DFT results

With vdW-DF2, we obtain for Ir2NiCuAl4 [Cmmm] an electronic density of states near the Fermi level (within about 0.2 eV) of 0.344 states/eV per atom.